Computed values

1. PtSi (Fm-3m): GGA-PBEsol B_0 185 GPa
2. Ba2MnFeO6 (P4/mmm): PET-OMat-S (machine-learned potential) B_0 112 GPa
3. ordered CdS0.25Se0.5Te0.25 (Pm): GGA-PBEsol B_0 50 GPa
4. CaGe2 (P-3m1): GGA-PBEsol B_0 54 GPa
5. LaYMn2O6 (P-3m1): SevenNet-l3i5 (machine-learned potential) B_0 144 GPa
6. ordered In0.5Ga0.5N (P3m1): PET-OMat-S (machine-learned potential) B_0 136 GPa
7. YSc2N3 (Immm): rev-vdW-DF2 B_0 189 GPa
8. LaMgBiSb (P4/nmm): GGA-PBE B_0 47 GPa